{"formula": "otherwise H-covered Si(001) with a (2×1) reconstruction", "case": "reaction BH3(g) → BH2* + H* (dissociative adsorption; BH2 goes to the Ge atom and H to the Si atom) at the two atoms of one dimer (bare Si and bare Ge), in-plane supercell area 2.36 nm²", "xc": "RPBE//r2SCAN+rVV10", "remark": "not checked against measurements", "adsorption energy before reaction, E(adsorbed) − E(separated) [eV]": -1.41}
{"formula": "the aqueous cleavage of the Si-C bond of Si(OH)3-CH2SiH3 (a cluster model of SiC or SiCO) by acid hydrolysis with H3O⁺", "case": "4 further explicit waters, etchant at 1 mol/L, direct path with no adduct", "xc": "ωB97M-V/SMD//B3LYP-D4", "remark": "this method missed its lab check; probably too high, as the hydronium must stay beside the bond", "effective activation Gibbs energy at 25 °C (maximum rise above the lowest preceding minimum, reactants included) [kJ mol⁻¹]": 160.7, "log₁₀(k_TST/s⁻¹) per bond (25 °C, [etchant] = 1 M)": -15.4, "decimal logarithm of the second-order Eyring rate coefficient per bond in dm³ mol⁻¹ s⁻¹ at 25 °C and infinite dilution": -15.4}
{"formula": "amorphous Ga2O3", "case": "O atom (bonded to 3 Ga; 3.93 Å from the defect) at interstitial H (charge +1; as a hydroxyl; nearest metals Ga at 2.3 Å, Ga at 2.4 Å, Ga at 2.4 Å, Ga at 2.8 Å and Ga at 3.0 Å)", "xc": "HSE06 on r2SCAN geometries", "remark": "such values missed their lab check; a learned potential made the glass", "oxygen-17 quadrupolar coupling C_Q [MHz]": 6.99}
{"formula": "amorphous mixed oxide of indium, gallium and zinc in the atomic proportions 1:3:6", "case": "O atom (bonded to 1 Ga and 2 Zn; 2.80 Å from the defect) at an O vacancy (charge +2; the missing O was bonded to 1 Ga and 3 Zn; nearest metals Zn at 1.9 Å, Zn at 2.4 Å, Ga at 2.8 Å, Zn at 3.0 Å and Zn at 3.1 Å)", "xc": "r2SCAN", "remark": "not checked against measurements; a learned potential made the glass; without the cell's charged background, about 0.2 eV higher per unit of positive charge; with the core hole its sign may differ", "initial-state chemical shift of the O 1s binding energy from its mean in the defect-free film [eV]": -0.13, "initial-state contribution to the O 1s binding energy shift, referenced to the same atom with no defect present [eV]": 0.06}
{"formula": "β-Si3N4(0001) (6.0 NH2/nm², 6.0 NH/nm²)", "case": "Si atom (in SiH3; bonded to 3 H, and to N of the surface) of the adsorbed product of the step N-H* + Si2H6 → N-SiH3* + SiH4, areal coverage of 0.67 per square nanometer", "xc": "r2SCAN ΔSCF on r2SCAN+rVV10 geometries", "remark": "its lab check passed, but had no case like this; the product may have lower forms", "silicon 2p3/2 ionisation energy referred to the adsorbate-free surface's vacuum level after calibration against a single measured line [eV]": 105.19, "binding energy offset of the silicon 2p3/2 photoemission peak from the substrate's own peak [eV]": 0.52, "Si 2p3/2 XPS shift due to initial-state effects, measured from the substrate's own peak [eV]": -0.06, "Si 2p3/2 XPS shift due to final-state effects, measured from the substrate's own peak [eV]": 0.58}
{"formula": "4H-silicon carbide", "sg": "P63mc", "case": "point defect Ni_i, 4H polytype, charge +1, spin 1/2, about Cs symmetry, nucleus: Ni with 4 C at 1.90 to 2.07 Å and 6 Si at 2.22 to 2.37 Å, part of the defect and with the most spin", "xc": "r2SCAN on HSE06 geometries", "remark": "transition-metal guests' couplings missed their lab check; the orbital term is left out, and may be large", "dipolar hyperfine parameter T for ⁶¹Ni (A_∥ = A_iso + 2T) [MHz]": 40.9}
{"formula": "vapor-phase Si(O)H(OH) splitting into neutral Si(O)H and OH fragments", "xc": "CCSD(T)//ωB97X-D3(BJ)", "remark": "not checked against measurements", "bond dissociation energy D_0 [eV]": 5.43}
{"formula": "an isolated pair of neutral B and Na atoms", "case": "lowest electronic state found, relative to the separate atoms", "xc": "scalar-relativistic r2SCAN", "remark": "not checked against measurements", "interaction energy at a separation of 0.6 Å [eV]": 101.4, "interaction energy at a separation of 0.7 Å [eV]": 59.86, "interaction energy at a separation of 0.8 Å [eV]": 37.15, "interaction energy at a separation of 0.9 Å [eV]": 24.27, "interaction energy at a separation of 1 Å [eV]": 16.63, "interaction energy at a separation of 1.1 Å [eV]": 11.81}
{"formula": "monoclinic Hf0.5Zr0.5O2 (P21/c)", "case": "film constrained in plane to the (111) net of the polar phase, biaxially strained by +3%, own lowest-energy orientation, alloy modeled by one Hf16Zr16O64 SQS", "xc": "PBEsol", "remark": "not checked against measurements", "shortest pseudocubic lattice parameter [angstrom]": 4.967, "intermediate pseudo-cubic cell parameter [angstrom]": 5.134, "pseudocubic long-axis length [angstrom]": 5.339}
{"formula": "amorphous Ga-Zn-O with Ga:Zn = 2:1", "case": "O atom (neighbours Ga at 1.83 Å (which has 3 O), Ga at 1.86 Å (4 O), Zn at 2.07 Å (4 O); 2.69 Å from the defect) at an O vacancy (charge +1; the missing O was bonded to 3 Ga; nearest metals Ga at 1.6 Å, Ga at 1.9 Å, Ga at 2.2 Å, Zn at 3.4 Å and Ga at 3.5 Å)", "xc": "HSE06 on r2SCAN geometries", "remark": "not checked against measurements; a learned potential made the glass; this form is never the stable one in HSE06", "isotropic component of the ¹⁷O hyperfine tensor [MHz]": -42.7, "principal ¹⁷O HFCC (smallest in magnitude) [MHz]": -27.1, "¹⁷O hyperfine principal value (intermediate in magnitude) [MHz]": -27.9, "largest-magnitude principal value of the ¹⁷O hyperfine tensor [MHz]": -73.0}
{"formula": "the gas-phase dissociative electron attachment e⁻ + Al(OMe)3 → Al(OMe)2⁻ + OCH3", "xc": "ωB97M-V//ωB97X-D3(BJ)", "remark": "not checked against measurements", "E_th (thermochemical, 0 K) [eV]": 3.34}
{"formula": "low-density a-InGaZnO4 (4.75 g/cm³) with interstitial H", "case": "site-averaged", "xc": "HSE06 (relaxed in HSE06) + transition-state theory with r2SCAN prefactors", "remark": "a learned potential made the glass; not checked against measurements; in r2SCAN it would probably ionise first at some sites", "lg(k/s⁻¹) for the lowest-barrier H jump from metal to metal at 100 °C in charge state -1": 3.6, "lg(k/s⁻¹) for the lowest-barrier H jump from metal to metal at 250 °C in charge state -1": 6.3, "lg(k/s⁻¹) for the lowest-barrier H jump from metal to metal at 400 °C in charge state -1": 7.8}